First-principles data

Compound & Symmetry & Case & Method & Remark & Average electron effective mass [m_e] \\
\hline
AlAsIn₂P₂ & #156 & -1.6% biaxial strain in the (0001) plane & PBEsol & - & 0.07 \\
F₆IK & #166 & - & r2SCAN & doubtful & 2.69 \\
C₁₈H₁₀Cl₂O₂S₂ & #2 & - & TASK & doubtful & 5.88 \\
BeMg₃S₂Se₂ & #160 & -1.5% biaxial strain in the (10-10) plane & TASK & - & 0.43 \\
MoSe₆Te₂W₃ & #25 & - & r2SCAN+D3(BJ) & - & 0.59 \\
C₄Cl₃CoO₄Si & #146 & at 4.5 GPa & rVV10 & - & 2.92 \\
Ag₂Ga₂S₅Zn & #8 & -1.5% biaxial strain in the (001) plane, other dimensions held & PBEsol & - & 0.14 \\
C₆H₇FO₃ & #1 & at 2 GPa & r2SCAN+D3(BJ) & - & 2.09 \\
Br₆CaPbRb₂ & #225 & on the lattice of Cs2CaPbBr6 & PBEsol & - & 0.42 \\
In₂N₅Sc₂Y & #12 & - & PBEsol & - & 0.72 \\
BaS₄SrTi & #11 & - & MS1 & - & 1.30 \\
Se & #20 & -1% uniaxial strain along [010] & HSE12 & - & 0.69 \\
BaHIS & #186 & - & LDA & - & 0.70 \\
RbKCu2C4 & P-4m2 & at 6 GPa & PBEsol & - & 0.24 \\
C2H6Cl5TaTe & Cmc21 & - & r2SCAN+D3(BJ) & doubtful & 5.15 \\
La₂O₇Si₂ & #12 & - & MS1 & - & 0.70 \\